crystal & symmetry & system & functional & remark & E$_{b}$ to the dislocation (E$_{b}$ > 0 attractive), E$_{F}$ − E$_{VBM}$ = 0.21 eV [eV] & E$_{b}$ to the dislocation (E$_{b}$ > 0 attractive), E$_{F}$ − E$_{VBM}$ = 0.54 eV [eV] \\
\hline
cubic Si & #227 & N_i at the Lomer dislocation, Burgers vector 1/2⟨110⟩, line along ⟨110⟩, glide plane (001), core structure: 5/7 ring, one defect per 15.4 Å of line & r2SCAN & this method missed its lab check; the crystal between the cell's cores is strongly sheared & 1.77 & 2.03 \\